HSE06 hybrid DFT predicts that CaMo2O4 (I-4m2) has an enthalpy of formation of -2.06 eV/atom.
r2SCAN meta-GGA gives AgGaSnSe4 (I-4) an enthalpy of formation of -0.49 eV/atom.